Br6PRb (space group #12), (001) plane strained biaxially by +3%, remaining dimensions unchanged / PBEsol / wavenumber of the lowest-lying optical phonon at the Brillouin zone centre (negative if imaginary): 21.47 cm^-1
barium calcium oxide BaCa2O3 (space group #71) / rigid-ion Morse (force field) / wavenumber of the lowest-lying optical phonon at the Brillouin zone centre (negative if imaginary): 26.97 cm^-1
GeS4Si (space group #82) / LDA / wavenumber of the lowest-lying optical phonon at the Brillouin zone centre (negative if imaginary): 105.4 cm^-1
GeP4Pb2Sn (space group #82) / HSE06 / wavenumber of the lowest-lying optical phonon at the Brillouin zone centre (negative if imaginary): 40.64 cm^-1
ClH4Rb5 (space group #71) / HSE06 / wavenumber of the lowest-lying optical phonon at the Brillouin zone centre (negative if imaginary): 28.75 cm^-1
Ta2Ti2GeSi (space group P4mm) / MACE-MPA-0 (machine-learned potential) / wavenumber of the lowest-lying optical phonon at the Brillouin zone centre (negative if imaginary): 78.70 cm^-1
In2NP (space group P3m1), +1.5% biaxial strain in the (0001) plane / PBEsol / wavenumber of the lowest-lying optical phonon at the Brillouin zone centre (negative if imaginary): 40.89 cm^-1
strontium gold antimonide Sr2AuSb (space group #123) / PET-OMAD-S (machine-learned potential) / wavenumber of the lowest-lying optical phonon at the Brillouin zone centre (negative if imaginary): 31.32 cm^-1
lanthanum ruthenium zinc carbide LaRu2Zn2C (space group #123) / PBEsol / wavenumber of the lowest-lying optical phonon at the Brillouin zone centre (negative if imaginary): 115.7 cm^-1
GaIn4P4Sb (space group #44), external pressure of 4.5 GPa / PBEsol / wavenumber of the lowest-lying optical phonon at the Brillouin zone centre (negative if imaginary): 22.31 cm^-1
CLaNi2P (space group #63), constrained to the LaNi2PN lattice / PBEsol / wavenumber of the lowest-lying optical phonon at the Brillouin zone centre (negative if imaginary): 114.6 cm^-1
1T-HfSe2 (space group #164) / PET-OMat-S+D3(BJ) (machine-learned potential) / wavenumber of the lowest-lying optical phonon at the Brillouin zone centre (negative if imaginary): 88.44 cm^-1
CGeSi (space group #156), uniaxial [0001] strain of -1% / r2SCAN / wavenumber of the lowest-lying optical phonon at the Brillouin zone centre (negative if imaginary): 92.43 cm^-1
gallium niobium oxide GaNbO4 (space group #82), constrained to the GaVO4 lattice / PBEsol / wavenumber of the lowest-lying optical phonon at the Brillouin zone centre (negative if imaginary): 85.76 cm^-1 / mean electronic dielectric constant ε∞: 2.748 / polarization-averaged long-wavelength refractive index: 1.658 / birefringence Δn (ne − no): 0.003
strontium lanthanum silver germanide SrLaAg2Ge2 (space group #164) / PBEsol (remark: doubtful: it relaxed to a cell whose proportions differ from the given one's by over 8%) / wavenumber of the lowest-lying optical phonon at the Brillouin zone centre (negative if imaginary): 53.34 cm^-1
Cu3PS4 (space group #121) / PET-OMAD-S (machine-learned potential) / wavenumber of the lowest-lying optical phonon at the Brillouin zone centre (negative if imaginary): 71.29 cm^-1
Nb-Ni compound Nb5Ni (space group #65), biaxially strained by -2% in the (001) plane / PBEsol / wavenumber of the lowest-lying optical phonon at the Brillouin zone centre (negative if imaginary): 100.4 cm^-1
BaPdInAl (space group R3m) / PET-OMat-S (machine-learned potential) / wavenumber of the lowest-lying optical phonon at the Brillouin zone centre (negative if imaginary): 65.44 cm^-1
Ir-Cu-Al compound Ir2CuAl (space group #99) / PET-MAD-S 1.6 (machine-learned potential) / wavenumber of the lowest-lying optical phonon at the Brillouin zone centre (negative if imaginary): 99.33 cm^-1
Bi4CaK2Rb2Sr3 (space group #42), constrained to the Rb2K2Sr3CaSb4 lattice / PBEsol / wavenumber of the lowest-lying optical phonon at the Brillouin zone centre (negative if imaginary): 31.84 cm^-1
C3NbSi3Sn (space group #6) / r2SCAN / wavenumber of the lowest-lying optical phonon at the Brillouin zone centre (negative if imaginary): 114.8 cm^-1
titanium niobium molybdenum germanide Ti6NbMoGe4 (space group #12) / PBEsol / wavenumber of the lowest-lying optical phonon at the Brillouin zone centre (negative if imaginary): 100.7 cm^-1
Sn4Se5 (space group I4/m) / MACE-MPA-0 (machine-learned potential) / wavenumber of the lowest-lying optical phonon at the Brillouin zone centre (negative if imaginary): 36.49 cm^-1
Mg-Sc-Ru compound Mg3Sc2Ru (space group #123) / AM05 / wavenumber of the lowest-lying optical phonon at the Brillouin zone centre (negative if imaginary): 101.1 cm^-1
barium copper silver oxide Ba2Cu3AgO4 (space group #12), uniaxial [010] strain of +1% / PBEsol / wavenumber of the lowest-lying optical phonon at the Brillouin zone centre (negative if imaginary): 28.32 cm^-1 / mean electronic dielectric constant ε∞: 6.242 / polarization-averaged long-wavelength refractive index: 2.498
scandium copper oxide ScCuO2 (space group #113) / r2SCAN / wavenumber of the lowest-lying optical phonon at the Brillouin zone centre (negative if imaginary): -32.47 cm^-1
Ir-Ni-Ga compound Ir2NiGa (space group #123) / PBEsol / wavenumber of the lowest-lying optical phonon at the Brillouin zone centre (negative if imaginary): 65.87 cm^-1
titanium sulfide TiS2 (space group #136) / CHGNet 0.3.0 (machine-learned potential) / wavenumber of the lowest-lying optical phonon at the Brillouin zone centre (negative if imaginary): -156.3 cm^-1
Pt-Cu-Ga compound Pt2CuGa (space group #65) / r2SCAN / wavenumber of the lowest-lying optical phonon at the Brillouin zone centre (negative if imaginary): -28.64 cm^-1
scandium aluminum oxide Sc3AlO6 (space group #164) / SevenNet-l3i5 (machine-learned potential) / wavenumber of the lowest-lying optical phonon at the Brillouin zone centre (negative if imaginary): -95.49 cm^-1
rock-salt BaO (space group Fm-3m), +1% biaxial strain in the (001) plane, other dimensions held / r2SCAN (remark: doubtful: two programs disagree under PBEsol) / wavenumber of the lowest-lying optical phonon at the Brillouin zone centre (negative if imaginary): 82.03 cm^-1
Sr2SnO3F2 (space group P4/nmm) / SevenNet-l3i5 (machine-learned potential) / wavenumber of the lowest-lying optical phonon at the Brillouin zone centre (negative if imaginary): 19.51 cm^-1